DFT results

Formula & Case & Functional & Remark & Result \\
\hline
Si(110), with one H on each top Si atom & etch step (*Si)(*SiH)SiI2 → the surface without it + SiI2(g) (SiI2 leaving; once the site has reacted with 1 HI), 1.25 nm² cell & RPBE//r2SCAN+rVV10 & not checked against measurements & reaction energy to the adsorbed products, before desorption -0.29 eV \\
O loss from HCO* to give CH* and O* on the Si-terminated (210) facet of HfSi (axis convention b < c < a) & - & rev-vdW-DF2 & not checked against measurements & surface reaction energy ΔE, each adsorbate in its own cell -1.59 eV \\
adsorbed NH$_{3}$ → adsorbed NH$_{2}$ + adsorbed H on Ru(10-15) bearing 2.4 Me-amd ligands per nm² & 1.69 nm² cell, Me-amd: N,N'-dimethylacetamidinate & r2SCAN+rVV10//rev-vdW-DF2 & not checked against measurements & surface reaction energy ΔE, each adsorbate in its own cell -0.54 eV \\
reaction Al(acac)(CH3)* → Al(acac)* + CH3* on Al/Ru-terminated RuAl(110) & acac: acetylacetonate & RPBE//rev-vdW-DF2 & this method puts whole depositions too far uphill & surface reaction energy ΔE, each adsorbate in its own cell -0.53 eV \\
borophosphosilicate glass (Si$_{28}$B$_{6}$P$_{4}$O$_{75}$, B:P:Si = 3:2:14) & reaction P-O + CH3OH → P-OCH3 + H-O of one molecule with one P-O bond, one typical site, d(P–O) = 1.57 Å, ∠P–O–Si = 163°, attacked P coordination 4 O, leaving O coordination 1 P + 1 Si & PBE0-D3(BJ) on r2SCAN+rVV10 geometries & the same calculation in r2SCAN+rVV10 missed its lab check on reaction energies; the glass is a bond-switching model & reaction energy ΔE referenced to the isolated molecule and the bare glass, negative if favorable 0.17 eV \\
bond-breaking step that turns adsorbed Hf(NH$_{2}$)I$_{4}$ into adsorbed Hf(NH$_{2}$)I$_{3}$ plus iodine adatom on Hf/N-terminated HfN(100) & - & optB88-vdW//rev-vdW-DF2 & this method puts whole depositions too far uphill & surface reaction energy ΔE, each adsorbate in its own cell -0.92 eV \\
loss of one I atom from adsorbed AlClI to the surface, forming AlCl* and I*, on Al-terminated Ni$_{2}$Al$_{3}$(10-11) & - & RPBE//rev-vdW-DF2 & this method puts whole depositions too far uphill & surface reaction energy ΔE, each adsorbate in its own cell -0.69 eV \\
CoCl2(10-14) & ligand transfer Cl* + Al(CH3)3 → CH3* + AlCl(CH3)2, which hands CH3 to a top Co atom (originally bonded to 5 Cl), 1.49 nm² cell & r2SCAN+rVV10 & not checked against measurements; its electronic state is in doubt & energy of the adsorbed product state with respect to the separated reactants -0.40 eV; desorption energy of the volatile product 1.03 eV \\
Ni(111) with 4.8 Br/nm² on the terrace & etch step *NiBr + *Br → NiBr2(g) (the Ni is an adatom, and takes Br from the terrace), 0.83 nm^2 surface supercell & rev-vdW-DF2//r2SCAN+rVV10 & not checked against measurements; another form of the site takes a further ligand with no barrier; the open-shell product is less sure & reaction energy to the separated products 2.57 eV \\
the reaction AlClF* → AlF* + Cl* on Al-terminated D023-ZrAl3(110) & - & optB88-vdW//rev-vdW-DF2 & this method puts whole depositions too far uphill & surface reaction energy ΔE, each adsorbate in its own cell 0.27 eV \\
clean Si(001)-2×1, strained by +3.0% in its plane & reaction In (adatom) + Si (top layer) → In (top layer) + Si (adatom) (an adatom's exchange into the top layer), 2.51 nm² cell & r2SCAN+rVV10 & not checked against measurements; a bare dimer is flat rather than buckled in some state; its electronic state is in doubt; on this stretched face a flat dimer may be lower & energy of reaction to the product, lowest-energy site found 0.41 eV \\
amorphous GeSe & reaction Ge-Ge + H2O → Ge-OH + H-Ge of one molecule with one Ge-Ge bond, mean over 3 typical bonds & r2SCAN+rVV10 & this method missed its lab check on reaction energies; a learned potential made the glass; many such bonds gave no path; at some sites the attacked bond doesn't fully break; at some sites it includes a lasting rearrangement of the glass & reaction energy ΔE referenced to the isolated molecule and the bare glass, negative if favorable 0.82 eV \\